Simulation summary

1. Ca3PN (No. 167): r2SCAN+rVV10 calculated band gap 1.35 eV
2. half-Heusler CaAuBi: r2SCAN, from the optical spectrum conduction-electron plasma energy 1.73 eV
3. CaYbIn4 (No. 187): DFT-PBEsol electrical resistivity due to phonon scattering at 300 K along the least resistive direction 16.35 μΩ cm, ratio of the resistivity along the least conductive direction to that along the most conductive 2.50, phonon-limited electrical resistivity at 77 K from the Ziman formula 4.10 μΩ cm, phonon-limited temperature coefficient of resistivity α (300 K) 0.35 % per K
4. carbon nitride imide (C2HN3): DFT (r2SCAN) optical permittivity ε_opt 4.55, lowest optical phonon frequency at Γ 410 1/cm, highest Γ-point phonon frequency including LO–TO splitting 3335 1/cm, mean polar phonon frequency 689 1/cm
5. Li3Co2Ge2 (No. 166): DFT (r2SCAN) enthalpy of formation -0.24 eV atom⁻¹
6. CaHf2TiN4 (R-3m): DFT (r2SCAN) average volume per atom 11.7 Å³ per atom
7. MoTcZn (No. 12), without spin polarization: DFT (r2SCAN) average volume per atom 14.8 Å³ per atom
8. Ca3Al2Ge4O14 (P321): DFT (r2SCAN) calculated band gap 3.85 eV
9. ScZrZn2 (No. 225): DFT (r2SCAN) enthalpy of formation -0.34 eV atom⁻¹
10. Tl2ZnSe2S2 (No. 5): optB86b-vdW density 6.27 g/cm^3
11. Se (C2/m): rev-vdW-DF2 calculated band gap 0.00 eV; vs measured: Se (trigonal): band gap 1.8 eV (300 K, direct)
12. MgGe(PO4)2 (No. 12): DFT (r2SCAN) enthalpy of formation -2.38 eV atom⁻¹